First-principles data

BaTeSe₄ (C2/c, monoclinic)
functional: r²SCAN+rVV10
volume: 31 Å³ per atom

Sr₂NiRuGa₆ (C2/m, monoclinic)
functional: r²SCAN
volume: 20 Å³ per atom